First-principles data

monoclinic Rb3La2NdTe6 [C2/m] by r2SCAN+rVV10 => average volume per atom 40 Å3/atom
hexagonal Ba3Ga2Al3 [P63/mmc] by r2SCAN => average volume per atom 28 Å3/atom
monoclinic Al2TiI6Br2 [C2/m] by r2SCAN+U+rVV10 => average volume per atom 38 Å3/atom
cubic LaScMgGa [F-43m] by r2SCAN => average volume per atom 24 Å3/atom
triclinic K2LiNbS4 [P-1] by r2SCAN+rVV10 => average volume per atom 26 Å3/atom
tetragonal MgNiZn2 [I4/mmm] by r2SCAN => average volume per atom 14 Å3/atom
trigonal SrBiTaO6 [P-31c] by r2SCAN => average volume per atom 15 Å3/atom
Eu2PtH4 [I4/mmm] by r2SCAN => average volume per atom 13 Å3/atom